Simulation summary

With PBEsol ΔSCF on r2SCAN geometries, we obtain for interstitial Ga in InGaZnO4 in P2/m (Ga and Zn ordered in rows, charge +1, on the In site with 6 O at 2.15 to 2.21 Å, atom: O with 2 Ga at 2.01 Å, 1 In at 2.10 Å and 2 Zn at 2.20 to 2.45 Å, 2.1 Å from the defect) (remark: such values missed their lab check; metastable, as the same atoms form a lower defect) an O 1s XPS chemical shift vs. the equivalent site in the defect-free crystal of 0.72 eV and a ΔEB(O 1s) relative to the perfect-crystal O site average of 0.99 eV.